Simulation summary

- Cd5HgS6 (space group No. 157), on the lattice of Cd5HgSe6: r2SCAN nearest-neighbor distance averaged over all atoms 2.654 Å, average S-site bond length (4 nearest neighbors) 2.660 Å
- ZrTaSn2S8 (space group No. 12): HSE06 theoretical band gap 0.00 eV
- MgCd4S5 (space group I-4m2): PBEsol hole eff. mass (directional harmonic avg.) 0.379 m0, shear modulus (VRH average) 17.59 GPa, Hill-averaged Young's modulus 48.13 GPa, c11 91.12 GPa, c12 38.49 GPa
- Cu2Ga2SeTe3 (space group C2): PBEsol+D3(BJ) (remark: doubtful: it includes the strain energy of another functional's geometry) enthalpy of formation -0.20 eV per atom
- ZrPtAg (space group No. 107): OFR2 atomic volume 17.7 A^3/atom
- CsLiAu2F8 (space group Imm2): PBEsol hole eff. mass (directional harmonic avg.) 2.452 m0
- TiNbMoSi6 (space group No. 3): vdW-DF-cx theoretical band gap 0.00 eV
- LaAg2GeSi (space group No. 107), -1.2% biaxial strain in the (001) plane: r2SCAN atomic volume 20.0 A^3/atom
- ordered CdS0.25Te0.75 (space group No. 25): PET-MAD-S 1.6 (machine-learned potential) shear modulus (VRH average) 13.08 GPa, Hill-averaged Young's modulus 35.52 GPa, ν_VRH 0.358, polycrystalline longitudinal elastic wave velocity v_l 3.270 km/s, transverse acoustic velocity v_T in polycrystalline form 1.539 km/s, Debye temperature Θ_D from the average sound velocity 161.6 K
- rocksalt hafnium nitride, +2% biaxial strain in the (111) plane: r2SCAN ab-plane ρ × λ 6.832 10⁻¹⁶ Ω m², ρλ along the c-axis 7.007 10⁻¹⁶ Ω m², energy relative to the unstrained structure 13.81 meV atom⁻¹, mean in-plane stress (negative in compression) 9.353 GPa
- LaGa2Al2 (space group I4/mmm): PET-MAD-S 1.6 (machine-learned potential) atomic volume 20.0 A^3/atom
- SrPb2SnO (space group P4/mmm): MACE-MPA-0 (machine-learned potential) c44 20.61 GPa, ν_VRH 0.319, polycrystalline longitudinal elastic wave velocity v_l 3.185 km/s, transverse acoustic velocity v_T in polycrystalline form 1.642 km/s, Debye temperature Θ_D from the average sound velocity 185.1 K
- NiLa3O (space group No. 221): HSE12s min. optical phonon freq. at Γ (imag. as negative) -57.26 1/cm
- Ag2TeI4 (space group No. 87), -0.8% biaxial strain in the (100) plane: GFN1-xTB (tight binding) atomic volume 34.8 A^3/atom
- NbFeNiIn (space group Imm2): r2SCAN+rVV10 atomic volume 14.6 A^3/atom
- AgCu2AlS4 (space group I-42m): HSE12s mean density of states in a window of roughly ±0.2 eV centred on E_F 0.631 states/eV per atom